amorphous In-Ga-Zn oxide (In:Ga:Zn = 2:3:1), O atom (neighbours Ga at 1.86 Å (which has 4 O), In at 2.13 Å (5 O), In at 2.14 Å (6 O); 3.25 Å from the defect) at an O vacancy (charge +2; the missing O was bonded to 2 In and 1 Ga; nearest metals In at 2.1 Å, In at 2.4 Å, Ga at 2.8 Å, Ga at 3.1 Å and Zn at 3.3 Å), 1 eV broadening, energy scale calibrated to ZnO's measured peak
functional: r2SCAN with half a core hole
remark: such values missed their lab check; a learned potential made the glass; includes a lasting rearrangement of the glass
oxygen K-edge XAS onset (0.25 Mb cross-section threshold): 531.59 eV
O K-edge XAS centroid (528–548 eV): 538.81 eV
oxygen K-edge absorption peak energy (1st of 4 peaks): 533.2 eV
photon energy of O K-edge absorption peak 2 of 4: 537.1 eV
E_peak (O K-edge absorption, peak 3 of 4): 540.0 eV
E_peak (O K-edge XAS, peak 4 of 4): 543.9 eV

amorphous In-Ga-Zn-O (In:Ga:Zn = 1:1:2), O atom (neighbours Ga at 1.82 Å (which has 4 O), Ga at 1.91 Å (4 O), Zn at 1.99 Å (4 O); 3.55 Å from the defect) at interstitial H (charge -1; as H on metal; nearest metals Ga at 1.7 Å, In at 1.9 Å, Zn at 2.8 Å, Zn at 2.9 Å and Zn at 3.2 Å)
functional: DFT (r2SCAN)
remark: such values missed their lab check; a learned potential made the glass; usually not the lowest form at this charge
¹⁷O QCC (C_Q): 4.65 MHz
EFG asymmetry parameter η: 0.55

bixbyite indium(III) oxide in No. 206, substitutional Se on the O site (SeO), q = +4, off-site relaxation to a geometry resembling Se_i + neighboring vacancy
functional: DFT (PBEsol)
on-site force constant of Se along the softest direction: 8.1 eV/Å²
intermediate principal on-site spring constant k_mid of selenium: 21.7 eV/Å²
on-site spring constant k_max of selenium in the direction of greatest stiffness: 26.6 eV/Å²

4H-silicon carbide in No. 186, Au interstitial (Au_i), 4H polytype, charge +2, spin 1/2, about Cs symmetry, nucleus: Si with 4 C at 1.84 to 1.89 Å, 1.84 Å from the atom with the most spin, mean of 2 alike
functional: DD-PBE0 on HSE06 geometries
remark: the isotropic part lacks core polarization
isotropic ²⁹Si hyperfine parameter A_iso: 20.6 MHz
b(²⁹Si) (A∥ = a + 2b): 0.27 MHz

β-Ga2O3 (C2/m) with substitutional Ta_Ga at a concentration of 3.2×10²¹ cm⁻³ (8.33% of Ga sites), ordered neutral dopants, site CN = 6 (O neighbors), undoped-host lattice (r2SCAN), site sym. m, w/o SOC
functional: DFT (r2SCAN)
remark: not checked against measurements; dopant states pin the Fermi level, so the carrier count is an estimate
average energy of the spin-minority Ta d-derived level within the conduction band, referenced to the valence-band maximum: 5.66 eV
bottom of the minority-spin Ta d level in the conduction band above the valence band edge: 5.28 eV
upper edge of the minority-spin Ta d resonance in the conduction band relative to the VBM: 6.17 eV
degree of filling of the minority-spin tantalum d impurity level lying in the conduction band: 0.0 %
localisation on Ta of the minority-spin Ta d level resonant in the conduction band: 68 %

bare W(110), surface W atom (bonded to H and 10 W; level with the adsorbate-free surface's top heavy atom; one of 7 alike) beside the adsorbed product of the step SiH2* → SiH* + H* (earlier: SiH4 dissociates at its bond to H, then the fragment gives H to the face), coverage 0.88 per nm²
functional: r2SCAN+rVV10
remark: the product may have lower forms
internuclear distance of the tungsten-hydrogen bond: 2.05 angstrom
shortest W–W bond length: 2.68 angstrom
maximum bond distance r_max(W–W): 3.16 angstrom

interstitial H near the interface of pseudomorphic Ge on Si(001), 4.1 Å into the Si from interface 1, bonded to 2 Si at charge +1, bonded to 1 Si at charge -1, Fermi level at the VBM of Ge, against H2 molecules
functional: hybrid DFT (HSE06)
remark: one site in one model; its depth differs with its charge; not checked against measurements
ΔE_f, charge state +1: 1.82 eV

β-silicon nitride in No. 176, P-Ti pair (PSi–TiSi), charge 0, spin 1/2, about C1 symmetry, nucleus: Si with 4 N at 1.68 to 1.74 Å, 3.13 Å from the atom with the most spin
functional: PBEsol on HSE06 geometries
spin density integrated over the atom's Voronoi cell: 0.004 electrons

bare a-Al2O3 surface, surface Al atom (bonded to 3 O, and to C and Zn of the adsorbate; level with the adsorbate-free surface's top heavy atom) beside intact adsorbed ZnEt2, adsorbed at an areal density of 0.90/nm²
functional: HSE06 ΔSCF on r2SCAN+rVV10 geometries
remark: its lab check passed, but had no case like this; one small patch, and a learned potential made the glass; its calibration, in a metal, may not carry over; at best metastable, as a reacted form is lower; a bond of the surface opens
BE(Al 2p3/2) relative to E_vac of the surface prior to adsorption (single-line experimental calibration): 78.72 eV

amorphous InGaZnO4 with 6.9 OH groups/nm², N atom (bonded to 2 C and Hf; N-C 1.45 Å, N-Hf 2.01 Å; one of 2 alike) of intact adsorbed Hf(NEtMe)4, adsorbed at an areal density of 0.43/nm²
functional: r2SCAN on r2SCAN+rVV10 geometries
remark: one small patch, and a learned potential made the glass; the surface is metastable, as it has a lower form; at best metastable, as a reacted form is lower
net Bader charge of the nitrogen atom in the ground state: -1.28 e
Bader charge of N with the core hole (hole charge included): -1.19 e
screening electrons gained by the adsorbate with the core hole (Bader count, which overstates charge transfer): 0.11
peak-to-peak variation of the initial-state nitrogen 1s shift among like atoms: 0.05 eV

pristine InP (110) facet, C atom (in C2H5; bonded to 3 H and C) of the adsorbed product of the step ZnEt2 → ZnEt* + Et*, adsorbed at an areal density of 0.68/nm²
functional: HSE06 ΔSCF on r2SCAN+rVV10 geometries
remark: its lab check passed, but had no case like this; the product may have lower forms
BE(C 1s) relative to E_vac of the surface prior to adsorption (single-line experimental calibration): 289.20 eV

amorphous oxide of Ga and Zn in the atomic ratio 2:1, 24 Zn atoms, pristine, quenched model 5
functional: HSE06 on r2SCAN geometries
remark: such values missed their lab check; a learned potential made the glass
average magnitude of the ⁶⁷Zn quadrupole coupling constant C_Q over all Zn atoms: 24.0 MHz
mean absolute ⁶⁷Zn quadrupolar coupling constant C_Q over the 20 sites coordinated by 4 O atoms: 24.1 MHz
mean absolute ⁶⁷Zn quadrupolar coupling constant C_Q over the 3 sites coordinated by 5 O atoms: 23.8 MHz

hydroxylated (-111) face of monoclinic-phase HfO2 with singly coordinated OH at 2.3 nm⁻² and bridging OH at 2.3 nm⁻², loss peak (mostly the O-H stretch of hydrogen-bonded OH bonded to two Hf) in the infrared difference spectrum (after less before, reacting groups only, field normal to the surface, 20 cm-1 line width) of the step O-H* + AlEt3 → O-AlEt2* + C2H6, 1.3 nm² supercell
functional: r2SCAN+rVV10
remark: not checked against measurements; the product may have lower forms
integrated IR intensity of a single line as high as the loss peak, per cell: 38 km/mol

interstitial sulfur just below the silicon-terminated (021) surface of ZrSi2, cell axes with c < a < b, S density 1.6 nm⁻², best site from 0 to 2.58 Å into the slab
functional: r2SCAN+rVV10 on rescaled rev-vdW-DF2 geometries
remark: the same calculation in rev-vdW-DF2 missed its lab check on pure metals; metastable, as a structure with a displaced host atom lies over 1 eV lower
absorption energy E_abs (S from gaseous H2S minus H2, negative values exothermic): 2.52 eV
energy relative to adsorbed S: 4.64 eV

amorphous In-Ga-Zn oxide (In:Ga:Zn = 5:1:3), In atom (neighbours O at 2.06, 2.13, 2.16 and 2.20 Å; H at 1.85 Å; nearest metal Zn at 3.10 Å; 1.85 Å from the defect) at an O vacancy holding one H (charge -1; as H on metal; the missing O was bonded to 4 In; nearest metals In at 1.8 Å, In at 1.9 Å, In at 2.1 Å, In at 2.8 Å and Ga at 3.7 Å)
functional: HSE06 on r2SCAN geometries
remark: such values missed their lab check, which had only other elements; a learned potential made the glass; it may ionize in a larger cell; metals trap two of the electrons, and in HSE06 such forms are almost never as stable as charge +1
¹¹⁵In NQCC (C_Q): 150 MHz
EFG asymmetry parameter η: 0.51

Si(110), with one H on each top Si atom, etch step (*Si)(*SiH)2Si• + HBr(g) → (*Si)(*SiH)2SiBr + H(g) (the dangling bond taking Br from HBr), 1.25 nm² cell
functional: rev-vdW-DF2//r2SCAN+rVV10
remark: not checked against measurements
adsorption energy E_ads before reaction (negative = exothermic): -0.36 eV
E_rxn (non-interacting products minus non-interacting reactants): 0.36 eV
final-state energy relative to the separated reactants (products still adsorbed): 0.36 eV
desorption energy E_des of the volatile product: 0.00 eV